DFT results

BiSbSeTe2, nanosheet | PBEsol+D3(BJ) (remark: doubtful) | electron affinity 4.59 eV
HgSbTe2 (space group No. 38) | DFT (r2SCAN) | mass per unit volume 7.981 g cm⁻³ | mean nearest-neighbour (NN) spacing 3.012 Å | lattice parameter a 4.313 Å | lattice parameter b 6.234 Å | c lattice constant 8.940 Å | average nearest-neighbor distance at the 6-coordinate Hg site 3.090 Å